Calculated properties

Task: estimate the DFT-PBEsol result for cubic Cs2 F6 Rb1 Sb1 in Fm-3m.
Answer: absorption edge at α = 10 μm⁻¹ 4.005 eV, reflectance at 589 nm 6.900 %, index of refraction at 589 nm 1.712, 589 nm extinction coefficient 0.000, index of refraction at 193 nm 1.748 and 193 nm extinction coefficient 0.019

Q: What does SG4 give for In2Ge2O5 in P-3m1?
A: The absorption edge at α = 10 μm⁻¹ is 1.528 eV, the reflectance at 589 nm is 29.67 %, the index of refraction at 589 nm is 3.239, the 589 nm extinction coefficient is 0.674, the index of refraction at 193 nm is 1.545 and the 193 nm extinction coefficient is 1.392.

Task: estimate the DFT-r2SCAN result for orthorhombic Al1 Ga2 N2 P1 in Imm2 ((010) plane strained biaxially by +1%).
Answer: absorption edge at α = 10 μm⁻¹ 3.293 eV, reflectance at 589 nm 23.29 %, index of refraction at 589 nm 2.864, 589 nm extinction coefficient 0.075, index of refraction at 193 nm 2.674 and 193 nm extinction coefficient 1.888

Q: What does DFT-HSE06 give for rhombohedral Ag1 C2 Li1 N2 in R-3m?
A: The absorption edge at α = 10 μm⁻¹ is 3.161 eV, the reflectance at 589 nm is 12.30 %, the index of refraction at 589 nm is 2.080, the 589 nm extinction coefficient is 0.000, the index of refraction at 193 nm is 1.995 and the 193 nm extinction coefficient is 0.542.

Q: What does DFT-HSE06 give for trigonal K6 O1 Se2 in P-3m1?
A: The absorption edge at α = 10 μm⁻¹ is 3.859 eV, the reflectance at 589 nm is 10.16 %, the index of refraction at 589 nm is 1.936, the 589 nm extinction coefficient is 0.000, the index of refraction at 193 nm is 1.991 and the 193 nm extinction coefficient is 1.516.

Q: What does DFT-HSE06 give for monoclinic Hg2 S3 Te1 Zn2 in Cm?
A: The absorption edge at α = 10 μm⁻¹ is 2.588 eV, the reflectance at 589 nm is 23.73 %, the index of refraction at 589 nm is 2.863, the 589 nm extinction coefficient is 0.301, the index of refraction at 193 nm is 2.476 and the 193 nm extinction coefficient is 1.836.

Task: estimate the evGW0@PBEsol result for tetragonal F5 Na1 in I4_1/amd.
Answer: absorption edge at α = 10 μm⁻¹ 2.160 eV, reflectance at 589 nm 44.53 %, index of refraction at 589 nm 5.004, 589 nm extinction coefficient 0.182, index of refraction at 193 nm 0.394 and 193 nm extinction coefficient 0.303

Task: estimate the HSE12s result for rhombohedral Al1 Ga1 La2 O6 in R-3.
Answer: absorption edge at α = 10 μm⁻¹ 6.601 eV, reflectance at 589 nm 11.48 %, index of refraction at 589 nm 2.025, 589 nm extinction coefficient 0.000, index of refraction at 193 nm 2.647 and 193 nm extinction coefficient 0.026

Q: What does HSE06+D3(BJ) give for Lu2Te3 in R-3m?
A: The absorption edge at α = 10 μm⁻¹ is 2.579 eV, the reflectance at 589 nm is 28.03 %, the index of refraction at 589 nm is 3.250, the 589 nm extinction coefficient is 0.004, the index of refraction at 193 nm is 1.766 and the 193 nm extinction coefficient is 1.642.

Task: estimate the DFT-r2SCAN result for orthorhombic As1 K2 Li4 Sb1 in Pmm2 ((001) plane strained biaxially by +0.75%).
Answer: absorption edge at α = 10 μm⁻¹ 2.488 eV, reflectance at 589 nm 24.75 %, index of refraction at 589 nm 2.974, 589 nm extinction coefficient 0.130, index of refraction at 193 nm 0.897 and 193 nm extinction coefficient 1.505

Q: What does DFT-HSE06 give for Ruddlesden–Popper K3Cd2F7?
A: The absorption edge at α = 10 μm⁻¹ is 7.316 eV, the reflectance at 589 nm is 2.959 %, the index of refraction at 589 nm is 1.415, the 589 nm extinction coefficient is 0.000, the index of refraction at 193 nm is 1.572 and the 193 nm extinction coefficient is 0.001.

Task: estimate the DFT-r2SCAN result for tetragonal B1 Mo1 O4 in I-4 (lattice fixed to that of CrBO4).
Answer: absorption edge at α = 10 μm⁻¹ 4.161 eV, reflectance at 589 nm 13.25 %, index of refraction at 589 nm 2.144, 589 nm extinction coefficient 0.000, index of refraction at 193 nm 2.640 and 193 nm extinction coefficient 1.109

Task: estimate the GW (G₀W₀@r²SCAN) result for orthorhombic Ca2 Se4 Si1 in Cmmm.
Answer: absorption edge at α = 10 μm⁻¹ 3.380 eV, reflectance at 589 nm 19.09 %, index of refraction at 589 nm 2.546, 589 nm extinction coefficient 0.119, index of refraction at 193 nm 3.112 and 193 nm extinction coefficient 1.704

Q: What does DFT-r2SCAN give for orthorhombic O6 S1 Sb2 in Ccce?
A: The absorption edge at α = 10 μm⁻¹ is 3.393 eV, the reflectance at 589 nm is 17.81 %, the index of refraction at 589 nm is 2.461, the 589 nm extinction coefficient is 0.002, the index of refraction at 193 nm is 2.229 and the 193 nm extinction coefficient is 1.495.

Task: estimate the rev-vdW-DF2 result for orthorhombic Bi1 In1 S3 in Cmc2_1.
Answer: absorption edge at α = 10 μm⁻¹ 2.251 eV, reflectance at 589 nm 36.31 %, index of refraction at 589 nm 4.019, 589 nm extinction coefficient 0.226, index of refraction at 193 nm 1.338 and 193 nm extinction coefficient 1.653

Q: What does DFT-PBEsol give for trigonal Al5 As4 In1 P2 in P3m1 (at 2 GPa)?
A: The absorption edge at α = 10 μm⁻¹ is 2.718 eV, the reflectance at 589 nm is 33.22 %, the index of refraction at 589 nm is 3.720, the 589 nm extinction coefficient is 0.075, the index of refraction at 193 nm is 1.156 and the 193 nm extinction coefficient is 2.650.

Q: What does TASK give for CsICl6 in R-3 (-4.5% biaxial strain in the (0001) plane)?
A: The absorption edge at α = 10 μm⁻¹ is 3.172 eV, the reflectance at 589 nm is 14.12 %, the index of refraction at 589 nm is 2.204, the 589 nm extinction coefficient is 0.000, the index of refraction at 193 nm is 0.002 and the 193 nm extinction coefficient is 1.316.

Task: estimate the HSEsol result for tetragonal Br6 Ge1 K2 in I4/m.
Answer: absorption edge at α = 10 μm⁻¹ 2.948 eV, reflectance at 589 nm 11.87 %, index of refraction at 589 nm 2.051, 589 nm extinction coefficient 0.001, index of refraction at 193 nm 2.413 and 193 nm extinction coefficient 1.078

Task: estimate the mTASK result for orthorhombic Al2 Ga2 Mg1 O8 Zn1 in Imm2 ((001) plane strained biaxially by -0.5%).
Answer: absorption edge at α = 10 μm⁻¹ 6.660 eV, reflectance at 589 nm 6.252 %, index of refraction at 589 nm 1.667, 589 nm extinction coefficient 0.000, index of refraction at 193 nm 1.876 and 193 nm extinction coefficient 0.124

Q: What does DFT-r2SCAN give for orthorhombic Ca3 Cd1 S4 in Pmmm?
A: The absorption edge at α = 10 μm⁻¹ is 3.649 eV, the reflectance at 589 nm is 18.14 %, the index of refraction at 589 nm is 2.484, the 589 nm extinction coefficient is 0.000, the index of refraction at 193 nm is 2.342 and the 193 nm extinction coefficient is 1.700.

Task: estimate the DFT-r2SCAN result for hexagonal magnesium telluride in P6_3/mmc (at 4 GPa).
Answer: absorption edge at α = 10 μm⁻¹ 3.818 eV, reflectance at 589 nm 20.28 %, index of refraction at 589 nm 2.639, 589 nm extinction coefficient 0.002, index of refraction at 193 nm 1.962 and 193 nm extinction coefficient 2.592

Task: estimate the DFT-r2SCAN result for monoclinic In1 Nb1 O8 P2 in C2/m.
Answer: absorption edge at α = 10 μm⁻¹ 3.653 eV, reflectance at 589 nm 12.52 %, index of refraction at 589 nm 2.095, 589 nm extinction coefficient 0.016, index of refraction at 193 nm 1.588 and 193 nm extinction coefficient 1.038

Q: What does DFT-r2SCAN give for tetragonal O2 Sr2 Te2 Zr1 in I4/mmm?
A: The absorption edge at α = 10 μm⁻¹ is 2.062 eV, the reflectance at 589 nm is 26.95 %, the index of refraction at 589 nm is 3.068, the 589 nm extinction coefficient is 0.500, the index of refraction at 193 nm is 2.139 and the 193 nm extinction coefficient is 2.146.

Q: What does mBJ give for Ca2OsBiO6 in R-3 (-3% biaxial strain in the (0001) plane)?
A: The absorption edge at α = 10 μm⁻¹ is 2.313 eV, the reflectance at 589 nm is 21.36 %, the index of refraction at 589 nm is 2.691, the 589 nm extinction coefficient is 0.256, the index of refraction at 193 nm is 2.065 and the 193 nm extinction coefficient is 1.081.

Q: What does DFT-HSE06 give for hexagonal neptunium trichloride in P6_3/m (uniaxially strained by +1.5% along [0001], zero transverse strain)?
A: The absorption edge at α = 10 μm⁻¹ is 3.336 eV, the reflectance at 589 nm is 14.71 %, the index of refraction at 589 nm is 2.244, the 589 nm extinction coefficient is 0.000, the index of refraction at 193 nm is 2.278 and the 193 nm extinction coefficient is 0.309.

Q: What does DFT-HSE06 give for rhombohedral Ga1 O6 Sc3 in R3?
A: The absorption edge at α = 10 μm⁻¹ is 6.432 eV, the reflectance at 589 nm is 11.06 %, the index of refraction at 589 nm is 1.997, the 589 nm extinction coefficient is 0.000, the index of refraction at 193 nm is 2.846 and the 193 nm extinction coefficient is 0.131.

Q: What does DFT-r2SCAN give for TlVF8 in Amm2?
A: The absorption edge at α = 10 μm⁻¹ is 3.452 eV, the reflectance at 589 nm is 10.43 %, the index of refraction at 589 nm is 1.954, the 589 nm extinction coefficient is 0.000, the index of refraction at 193 nm is 1.467 and the 193 nm extinction coefficient is 0.794.

Q: What does LAK give for orthorhombic Be1 Hg3 S1 Te3 in Pmm2 (remark: doubtful: so small a gap may close between the k-points)?
A: The absorption edge at α = 10 μm⁻¹ is 1.754 eV, the reflectance at 589 nm is 37.75 %, the index of refraction at 589 nm is 3.762, the 589 nm extinction coefficient is 1.223, the index of refraction at 193 nm is 1.849 and the 193 nm extinction coefficient is 2.128.

Q: What does DFT-PBEsol give for tetragonal Bi4 Cs1 K2 Rb1 Sr4 in I4mm ((001) plane strained biaxially by -0.8%)?
A: The absorption edge at α = 10 μm⁻¹ is 1.719 eV, the reflectance at 589 nm is 36.57 %, the index of refraction at 589 nm is 3.760, the 589 nm extinction coefficient is 1.026, the index of refraction at 193 nm is 0.735 and the 193 nm extinction coefficient is 1.123.

Task: estimate the TASK result for monoclinic Ba2 Bi1 O6 Sb1 in Cm.
Answer: absorption edge at α = 10 μm⁻¹ 2.381 eV, reflectance at 589 nm 15.93 %, index of refraction at 589 nm 2.288, index of refraction at 193 nm 1.969 and 193 nm extinction coefficient 0.649

Task: estimate the DFT-PBEsol result for orthorhombic aluminum tetraoxycarbide in Cmc2_1 (uniaxially strained by +1% along [100], zero transverse strain).
Answer: absorption edge at α = 10 μm⁻¹ 4.984 eV, reflectance at 589 nm 10.01 %, index of refraction at 589 nm 1.926, 589 nm extinction coefficient 0.000, index of refraction at 193 nm 2.335 and 193 nm extinction coefficient 0.806
When unstrained Al4CO4 (orthorhombic) is measured, the refractive index is 1.985 (at 589 nm, least principal value).

Q: What does DFT-HSE06 give for zinc blende magnesium selenide in F-43m ((001) plane strained biaxially by +3%)?
A: The absorption edge at α = 10 μm⁻¹ is 4.720 eV, the reflectance at 589 nm is 13.16 %, the index of refraction at 589 nm is 2.139, the 589 nm extinction coefficient is 0.000, the index of refraction at 193 nm is 2.868 and the 193 nm extinction coefficient is 1.699.
Measurements on unstrained MgSe (halite type, Fm-3m) find a refractive index of 2.48 (at 589 nm).